DFT results

Crystal	System	Functional	Electronic DOS in a window of about ±0.4 eV centered on the Fermi energy [states/eV per atom]
α-chromium	vanadium substitutional, 1 of 32 replaced	DFT-r2SCAN	0.643